Simulation summary

We ran LAK + defect scattering theory on an O–vacancy defect pair (O_i–V_Ni) in Ni2Si (Pnma, #62) (vacancy on the 4c Ni site whose nearest neighbor is Si at 2.32 Å) (remark: not checked against measurements) and found that its orientationally averaged specific residual resistivity (dilute limit) is 27.9 μΩ cm per at.%.

When a N–vacancy defect pair (N_i–V_Zr) in ZrAl (Cmcm, #63) is calculated with LAK + defect scattering theory (remark: not checked against measurements; only metastable, as the same atoms are lower as a pair), the orientationally averaged specific residual resistivity (dilute limit) is 52.5 μΩ cm per at.%.